| Formula | Case | Theory | Remark | Result |
|---|---|---|---|---|
| o-HfO₂(100) on a-Al₂O₃ | model's 28 Al atoms bonded to four O in the amorphous Al2O3 in a stack | PBEsol on HSE06 geometries | atoms' shifts narrowly missed their lab check; one small model of the interface; the frozen core made Al's shifts 12% off in test molecules | mean initial-state ΔBE(Al 2p) relative to the a-Al₂O₃ interior average -0.02 eV; lower end of the range of initial-state Al 2p binding energy shifts from the average line inside the amorphous Al₂O₃ -0.65 eV; max initial-state ΔEB(Al 2p) relative to the average EB inside the amorphous Al₂O₃ 0.63 eV |
| Al₂O₃ (amorphous) contacted on both sides by TiN(001) | model's 5 Al atoms bonded to five O and one N in the amorphous Al2O3 in a stack | PBEsol on r²SCAN geometries | atoms' shifts narrowly missed their lab check; one small model of the interface; the stack has a lower, rebuilt form; the shift's zero is unsure by a few tenths of an eV; the frozen core made Al's shifts 12% off in test molecules | mean Al 2p binding energy shift in the initial-state approximation, relative to the average binding energy in amorphous Al₂O₃ at 3–5.5 Å from the metal 0.06 eV; minimum initial-state Al 2p core-level shift relative to the mean line in amorphous Al₂O₃ 3 to 5.5 Å from the metal -0.53 eV; highest Al 2p binding energy shift in the initial-state approximation, relative to the average binding energy in amorphous Al₂O₃ at 3–5.5 Å from the metal 0.59 eV |
| Al₂O₃ on gallium-terminated (001) GaAs | model's 7 Al atoms bonded to six O in the amorphous Al2O3 in a stack | PBEsol on HSE06 geometries | atoms' shifts narrowly missed their lab check; one small model of the interface; the frozen core made Al's shifts 12% off in test molecules | mean initial-state ΔBE(Al 2p) relative to the a-Al₂O₃ interior average -0.05 eV; lower end of the range of initial-state Al 2p binding energy shifts from the average line inside the amorphous Al₂O₃ -0.67 eV; max initial-state ΔEB(Al 2p) relative to the average EB inside the amorphous Al₂O₃ 0.50 eV |